Formula & Space group & System & Method & Result \\
\hline
Sc5SiS5 & C2/m & (100) surface, 16.5 Å film & PBEsol & workfunction 3.8 eV \\
Ba3SiS3O2 & Cmm2 & - & PBEsol+D4 & V/N 24 Å3/atom \\
Mg4La2PtPd & Amm2 & Lu atom occupying a La lattice site (next to 10 Mg and 3 Pd), 1 of 6 replaced & HISS & near-Fermi-level density of states (DOS, window half-width ≈ 0.4 eV) 0.441 states/eV per atom \\
ordered In0.25Al0.75As0.75Sb0.25 & P3m1 & (11-20) face, 6.2 Å thick film & PET-OMat-S (machine-learned potential) & specific surface energy 0.5 J/m² \\
ordered Hf0.5Ti0.5N & P6_3/mmc & neutral N self-interstitial, 32 atoms/cell & LAK & near-Fermi-level density of states (DOS, window half-width ≈ 0.4 eV) 0.148 states/eV per atom \\
Cs4HgP2 & R-3m & neutral Hg-on-P antisite defect, vs. pure elements, 28 atoms/cell & PBEsol & defect formation energy 1.5 eV \\
CaCu8As4 & I4/m & - & PBEsol & formation enthalpy -0.2 eV per atom \\
Sc2Ni5Cu5 & Pmmm & neutral vacant Ni site (next to 5 Cu and 3 Ni), 24 atoms/cell & r2SCAN+rVV10 & near-Fermi-level density of states (DOS, window half-width ≈ 0.4 eV) 0.673 states/eV per atom \\